Calculated properties

[HSE06] α-quartz silicon dioxide [No. 154], P_Si-V_Si, charge 0, spin 1/2, about C1 symmetry, nucleus: Si with 4 O at 1.60 to 1.69 Å, 2.44 Å from the atom with the most spin (remark: the isotropic part lacks core polarization): ²⁹Si Fermi contact term = 9.52 MHz, anisotropic HF interaction constant b for ²⁹Si (defined by A∥ = a + 2b) = 0.73 MHz
[LAK on r²SCAN geometries] a-In-Ga-O (cation ratio In:Ga = 1:1), O atom (bonded to 3 In and 1 Ga; 2.86 Å from the defect) at an O vacancy (charge 0; the missing O was bonded to 1 In and 2 Ga; nearest metals Ga at 1.4 Å, Ga at 1.6 Å, In at 2.6 Å, In at 3.8 Å and In at 3.9 Å) (remark: such values missed their lab check; a learned potential made the glass): C_Q(¹⁷O) = -2.94 MHz
[PBE0-D3(BJ)/SMD//B3LYP-D4] reaction Si(SiH3)2(OH)-SiH3 + H2O (Si-Si cleavage, aqueous, Si cluster model), no further explicit waters, etchant at 1 mol/L, direct path with no adduct (remark: this method missed its lab check; the change with temperature is unreliable): lg(k/s⁻¹) per bond from Eyring theory in pure H2O at 80 °C = -10.0, lg(k/s⁻¹) per bond from Eyring theory in pure H2O at 160 °C = -6.6
[HSE06] 4H-silicon carbide, Be_Si defect, hexagonal Si site, spin moment 1 μB in charge state -1 and 0 μB in charge state -2: (-1/-2) double acceptor level above the valence band = 1.13 eV, (-1/-2) double acceptor level below the conduction band = 2.01 eV; vs experiment: SiC (phase not stated): defect level above the valence band = 0.6 eV (for Be, Hall mobility, acceptor, one of two levels of double acceptor, simplified analysis, Hall measurements), defect level above the valence band = 0.42 eV (for Be, Hall mobility, acceptor, one of two levels of double acceptor, simplified analysis, Hall measurements)
[r²SCAN] ZrO2 with the monoclinic P21/c structure and dual cation substitution by Si (6.25%) and Sn (6.25%), zero pressure, one Zr28Si2Sn2O64 SQS (remark: not checked against measurements; the monoclinic phase is strongly distorted; a more distorted form of the stress-free monoclinic phase is lower): short lattice constant of the pseudocubic cell = 5.123 Å, intermediate pseudo-cubic cell parameter = 5.130 Å, pseudocubic long-axis length = 5.394 Å
[optB88-vdW//PBE0-D3(BJ)] the gas-phase reaction Mo(N(CH3)2)4 → MoH(N(CH3)2)3 + CH3NCH2 (remark: the same calculation in ωB97M-V missed its lab check on main-group barriers; the saddle lies below the separated products; the products need a change of spin): activation enthalpy at 298 K (one step) = 87.6 kJ/mol
[binary-encounter-Bethe (BEB) theory on Hartree-Fock orbitals with an ωB97M-V threshold] gaseous MeSH, name: methanethiol (remark: not checked against measurements): electron-impact total ionization cross section (TICS) at 70 eV = 7.08 Å², electron-impact total ionization cross section (TICS) at 100 eV = 6.72 Å², electron-impact total ionization cross section (TICS) at 200 eV = 5.13 Å², electron-impact total ionization cross section (TICS) at 500 eV = 2.91 Å², electron-impact total ionization cross section (TICS) at 1000 eV = 1.74 Å²
[r²SCAN] polar orthorhombic (Pca21) ZrO2 with Ge on 6.25% of the cation sites and uncompensated vacancies on 3.12% of the O sites, stress-free, one quasi-random Zr30Ge2O62 cell, single domain, axis 1 the long one and 3 along the polarization as counted from fluorite (remark: not checked against measurements): piezoelectric charge constant d31 = -4.6 pm/V, piezoelectric charge constant d32 = -3.5 pm/V, piezoelectric charge constant d15 = -5.5 pm/V, piezoelectric charge constant d24 = 8.2 pm/V
[r²SCAN-D4//PBE0-D3(BJ)] gas-phase reaction Be(NEtMe)2 → BeH(NEtMe) + MeN=CHMe (remark: not checked against measurements; the saddle lies below the separated products): enthalpy of activation at 298 K (one step) = 143.8 kJ/mol
[r²SCAN+rVV10] perovskite modification of CaTiO3, epitaxial (001) film fully strained on LaNiO3, P21/m phase (remark: not checked against measurements): average bond length at the Ca sites = 2.462 Å, shortest nearest-neighbour bond length at Ca sites = 2.329 Å, Ca-site ECoN = 7.7, maximum Ca displacement from the ideal position = 0.23 Å, average bond length at the Ti sites = 1.953 Å, shortest nearest-neighbour bond length at Ti sites = 1.950 Å
[LAK on r²SCAN geometries] amorphous In-Ga-Zn oxide (In:Ga:Zn = 1:2:1), 18 Zn atoms, defect-free, quenched sample 3 (remark: such values missed their lab check; a learned potential made the glass): overall mean magnitude of the ⁶⁷Zn NMR quadrupolar coupling C_Q = 22.9 MHz, magnitude of the ⁶⁷Zn quadrupole coupling constant C_Q averaged over the 11 atoms with 4 O nearest neighbors = 22.3 MHz, magnitude of the ⁶⁷Zn quadrupole coupling constant C_Q averaged over the 6 atoms with 5 O nearest neighbors = 19.3 MHz
[r²SCAN] interstitial C at the coincidence interface of Si-terminated CoSi2(111) with bcc Ta(110), one solute atom per 1.22 nm², matched at 5:8 surface cells, rotated by 24.7°, Ta strained by 0.5% and -1.5% (remark: this method missed its lab check; an idealized interface, with no sites tried inside the Ta; the conductor would break within itself first): free-surface minus interface segregation energy per solute atom (Rice-Wang, negative = embrittling), with the solute on the CoSi2 fracture surface = 2.25 eV, change in ideal work of separation per unit area on solute segregation, solute remaining on the CoSi2 surface = 0.29 J/m^2
[a collision-limit estimate on ωB97M-V//PBE0-D3(BJ)] gas-phase reaction SiH3(NEt2) → SiH3 + NEt2 (remark: not checked against measurements): upper bound on log10(k∞/s⁻¹) at 200 °C = -22.3, upper bound on log10(k∞/s⁻¹) at 300 °C = -15.2, upper bound on log10(k∞/s⁻¹) at 400 °C = -10.2
[r²SCAN] low-density a-InGaZnO4 (ρ = 5.53 g/cm³), Zn atom (bonded to 4 O; to 5 O without the defect; 3.46 Å from the defect) at interstitial H (charge -1; as H on metal; nearest metals In at 1.8 Å, In at 2.3 Å, Ga at 3.2 Å, Zn at 3.5 Å and Ga at 3.5 Å) (remark: not checked against measurements; a learned potential made the glass; usually not the lowest form at this charge; without the cell's charged background, about 0.2 eV higher per unit of positive charge; with the core hole its sign may differ): initial-state Zn 1s core-level binding energy shift relative to the Zn average in the defect-free film = -0.46 eV, initial-state Zn 1s core-level binding energy shift relative to the same atom in the defect-free structure = -0.07 eV
[r²SCAN+rVV10] wurtzite AlN (0001) film sandwiched between short-circuited SrO-terminated SrNbO3(001) electrodes, 8 cation monolayers, cubic SrNbO3 perovskite epitaxially strained to the film, atomically sharp interfaces, single domain (remark: not checked against measurements): second in-plane principal strain ε_2 of the electrode lattice-matched to the film (tension positive) = -5.7 %, first principal strain ε_1 of the electrode lattice-matched to the film (tension positive) = -2.0 %
[ωB97M-V//ωB97X-D3(BJ)] gaseous SnCl3(SMe2), name: trichloro(dimethyl sulfide)tin (remark: not checked against measurements): EA_ad (anion is a loosely bound fragment complex) = 3.82 eV